DFT results

Formula  Space group  Method  dNN(Co–B) [Å]  dNN(Sc–B) [Å]  dNN(Mg–Co) [Å]
Sc2MgCo5B2  P4/mbm  r2SCAN  2.03  2.55  2.59